Calculated properties

At the HSE06 level, Ga1 Rh1 Te8 V3 (R3m, no. 160) shows a total magnetic moment per atom of 0.19 μB/atom.